Compound & Case & Theory & Remark & Quadrupole coupling C_Q of ¹¹⁵In [MHz] \\
\hline
low-density amorphous structure of InGaZnO$_{4}$ at 4.75 grams per cubic centimetre & In atom (bonded to 5 O at 2.07 to 2.27 Å), melt-quench model no. 3, without defects & LAK on r²SCAN geometries & such values missed their lab check, which had only other elements; a learned potential made the glass & -215 \\
amorphous InGaZnO_x (In/Ga/Zn molar ratio 3/1/2) & In atom (bonded to 5 O; to 6 O without the defect; 2.45 Å from the defect) at an O vacancy holding two H (charge +2; as one H on metal and a hydroxyl; the missing O was bonded to 2 In and 1 Ga; nearest metals Ga at 1.8 Å, In at 2.2 Å, In at 2.4 Å, Ga at 3.4 Å and Zn at 3.5 Å) & HSE06 on r²SCAN geometries & such values missed their lab check, which had only other elements; a learned potential made the glass & -221 \\